With GGA-PBEsol, we obtain for an In-on-Ge substitution in ordered RuGe0.25Si0.75 (space group No. 146) (on 1 of 4 sublattice sites) an energy of substitution of 1.6 eV.
Calculations on a Zr-on-Hf substitution in ordered Hf0.2Ti0.8N (space group No. 166) (on 1 of 4 sublattice sites) with GGA-PBE yield an energy of substitution of 0.0 eV.
Calculations on a Bi-on-Te substitution in Mg3Cu2As2Te (space group No. 123) (on 1 of 4 sublattice sites) with GGA-PBE (remark: doubtful: it includes the strain energy of another functional's geometry) yield an energy of substitution of 1.6 eV.
Calculations on a Hf-on-Ti substitution in ordered Zr0.5Ti0.5H (space group No. 47) (on 1 of 8 sublattice sites) with GGA-PBEsol yield an energy of substitution of -0.1 eV.